DFT results

α-cristobalite SiO<sub>2</sub>(101) surface with 4.9 single silanol groups per nm², band of the O-H stretch of hydrogen-bonded OH bonded to Si (the higher in wavenumber of 2 such; one mode per cell) at the reacting site after the step O-MoCl4* + H2O → O-MoCl3(OH)* + HCl (earlier: MoCl5 binds at O-H and loses Cl as HCl), supercell cross-section 1.6 nm² by r2SCAN+rVV10 (remark: the product may have lower forms) => d<sub>avg</sub> of the bonds involved in the stretching mode 0.969 Å, bond-parallel Cartesian force constant k<sub>∥</sub> between the two bonded atoms 45.7 eV/Å², H···O hydrogen-bond length 1.99 Å